Ga2AsP(110) covered by V
functional: r²SCAN with HSE06 band edges
remark: this method failed a lab check: a barrier's change between two contacts on one III–V crystal; this method failed a lab check: a barrier's change between two nitrides or other such compounds on Si or Ge
electron barrier height: 1.03 eV
hole barrier height: 0.78 eV

Si(110) covered by ReSi
functional: r²SCAN with HSE06 band edges
electron barrier height: 0.56 eV
hole barrier height: 0.56 eV

1L InSe/Re(10-10) interface
functional: r²SCAN+rVV10 with HSE06 band edges
remark: the sheet didn't stay whole; this method failed a lab check: a barrier's change between two contacts, against spectra
electron barrier height: 1.025 eV
hole barrier height: 1.387 eV

6H-SiC(0001) covered by ScPt
functional: r²SCAN with HSE06 band edges
remark: this method failed its lab check
electron barrier height: 1.30 eV
hole barrier height: 1.61 eV

NiSi2(001)/Si(001) contact
functional: HSE06
remark: an idealized interface; the same calculation in r2SCAN failed its lab check
electron SBH: 0.33 eV
Φ_Bp: 0.82 eV

HoRh(110) (Pm-3m)/BaTiO3(010) (Amm2) contact
functional: r²SCAN+rVV10 with HSE06 band edges
remark: this method failed a lab check: a barrier's change between two metals on one substrate; 4f levels left out
electron barrier height: 0.09 eV
hole barrier height: 3.42 eV

MgO(110)/CuZn(110) interface
functional: r²SCAN+rVV10 with HSE06 band edges
electron barrier height: 3.17 eV

NdS(100) (Fm-3m)/ZrO2(111) (P21/c) contact
functional: r²SCAN+rVV10 with HSE06 band edges
remark: this method failed a lab check: a barrier's change between two metals on one substrate; 4f levels left out
electron barrier height: 0.41 eV
hole barrier height: 4.79 eV